We ran r²SCAN on Ga3 Ni1 Pd2 Sc3 (space group #189) and found that its plasma energy ħω_p is 3.76 eV, its rms Fermi velocity ⟨v_F²⟩^(1/2) is 3.11 ×10⁵ m/s, its ρλ is 13.0 ×10⁻¹⁶ Ω m², its lowest free-carrier plasma energy is 3.12 eV, its highest plasma frequency ω_p in any direction is 4.79 eV and its figure of merit ρλ along the optimal transport axis is 8.37 ×10⁻¹⁶ Ω m².
We ran r²SCAN on Cu3 Pt2 Zn3 (space group #47) and found that its plasma energy ħω_p is 6.47 eV, its rms Fermi velocity ⟨v_F²⟩^(1/2) is 8.43 ×10⁵ m/s, its ρλ is 10.7 ×10⁻¹⁶ Ω m², its lowest free-carrier plasma energy is 5.50 eV, its highest plasma frequency ω_p in any direction is 7.29 eV and its figure of merit ρλ along the optimal transport axis is 9.29 ×10⁻¹⁶ Ω m².